crystal, space group, case, theory, remark, result
BN, F-43m, "O on N's site next to interstitial H, charge +1, spin 1/2, about C3v symmetry, nucleus: H with 1 O at 1.14 Å and 1 B at 1.22 Å, part of the defect and with the most spin", hybrid DFT (HSE06), this charge is never the stable one, ¹H isotropic hyperfine coupling constant 431 MHz; axial component b of the ¹H hyperfine tensor (with A∥ = a + 2b) 53.0 MHz; site spin magnetisation (Voronoi-cell integration) 0.287 electrons; atomic s spin population ρ_s (PAW sphere) 0.108 electrons; p-orbital spin population in the atom's PAW sphere 0.043 electrons
ZB GaAs, -, "defect pair of an O dopant on an As site and an interstitial H atom (O_As–Hᵢ), charge +1, spin 1/2, about Cs symmetry, nucleus: H with 1 O at 0.99 Å, part of the defect, 2.26 Å from the atom with the most spin", DD-PBE0 on HSE06 geometries, this charge is never the stable one, ¹H isotropic hyperfine coupling constant -6.07 MHz; axial component b of the ¹H hyperfine tensor (with A∥ = a + 2b) 18.1 MHz; site spin magnetisation (Voronoi-cell integration) 0.216 electrons
α-Al2O3, R-3c, "Zn on Al's site next to interstitial H, charge +2, spin 1, about C1 symmetry, nucleus: H with 1 O at 0.99 Å, part of the defect, 2.93 Å from the atom with the most spin", DD-PBE0 on HSE06 geometries, -, ¹H isotropic hyperfine coupling constant -0.28 MHz; axial component b of the ¹H hyperfine tensor (with A∥ = a + 2b) 2.38 MHz; site spin magnetisation (Voronoi-cell integration) 0.001 electrons
wurtzite AlN, "P6₃mc, hexagonal", "defect pair of a Be dopant on an Al site and an interstitial H atom (Be_Al–Hᵢ), charge -1, spin 1/2, about Cs symmetry, nucleus: H with 3 Al at 1.94 to 2.05 Å and 3 N at 2.01 to 2.14 Å, part of the defect and with the most spin", PBEsol on HSE06 geometries, this charge is never the stable one, ¹H isotropic hyperfine coupling constant 958 MHz; axial component b of the ¹H hyperfine tensor (with A∥ = a + 2b) 1.40 MHz; site spin magnetisation (Voronoi-cell integration) 0.475 electrons
bixbyite Y₂O₃, -, "defect pair of an Al dopant on an Y site and an interstitial H atom (Al_Y–Hᵢ), charge +2, spin 1/2, on the Y site with 6 O at a mean 2.28 Å, about C1 symmetry, nucleus: H with 1 O at 0.98 Å and 2 Y at 2.74 Å, part of the defect, 3.6 Å from the atom with the most spin", r²SCAN on HSE06 geometries, -, ¹H isotropic hyperfine coupling constant -0.39 MHz; axial component b of the ¹H hyperfine tensor (with A∥ = a + 2b) 1.39 MHz; site spin magnetisation (Voronoi-cell integration) 0.000 electrons
ordered Hf₀.₅Zr₀.₅O₂, "Pc, monoclinic", "defect pair of an Y dopant on a Zr site and an interstitial H atom (Y_Zr–Hᵢ), polar orthorhombic phase, Hf and Zr in alternate (001) planes, charge -1, spin 1/2, about C1 symmetry, nucleus: H with 1 O at 1.01 Å, 2 Hf at 2.40 to 2.41 Å, 1 Zr at 2.50 Å and 1 Y at 2.69 Å, part of the defect, 2.5 Å from the atom with the most spin", hybrid DFT (HSE06), this charge is never the stable one, ¹H isotropic hyperfine coupling constant 15.1 MHz; axial component b of the ¹H hyperfine tensor (with A∥ = a + 2b) 19.2 MHz; site spin magnetisation (Voronoi-cell integration) 0.209 electrons; atomic s spin population ρ_s (PAW sphere) 0.005 electrons; p-orbital spin population in the atom's PAW sphere 0.014 electrons
rutile SnO2, P42/mnm, "In on Sn's site next to interstitial H, charge +1, spin 1/2, about C1 symmetry, nucleus: H with 1 O at 0.98 Å, part of the defect, 3.47 Å from the atom with the most spin", DD-PBE0 on HSE06 geometries, -, ¹H isotropic hyperfine coupling constant 0.04 MHz; axial component b of the ¹H hyperfine tensor (with A∥ = a + 2b) 1.64 MHz; site spin magnetisation (Voronoi-cell integration) 0.000 electrons
Ge-I, -, "defect pair of a vacancy and an interstitial H atom (V_Ge–Hᵢ), at the measured lattice, charge -2, spin 1/2, about Cs symmetry, nucleus: H with 1 Ge at 1.55 Å, part of the defect, 2.64 Å from the atom with the most spin", hybrid DFT (HSE06), probably depends on the cell's size; sensitive to the k-mesh, ¹H isotropic hyperfine coupling constant -0.96 MHz; axial component b of the ¹H hyperfine tensor (with A∥ = a + 2b) -1.58 MHz; site spin magnetisation (Voronoi-cell integration) 0.027 electrons